Simulation summary

rev-vdW-DF2 predicts that the reaction NH3* + O* → NH2* + OH* on Si-terminated NbSi2(10-12) (remark: not checked against measurements; the surface itself rearranges) has a ΔE_rxn (species adsorbed separately) of -0.18 eV.

HSE06 on r²SCAN geometries gives GaAs (F-43m) with C on 3.12% of the As sites (6.9×10²⁰ cm⁻³) (periodic array of neutral dopants, at the undoped r2SCAN lattice, no spin-orbit coupling) (remark: not checked against measurements) a height of the valence-band maximum (VBM) above the Fermi energy of 0.218 eV and an EC − EF of 1.339 eV.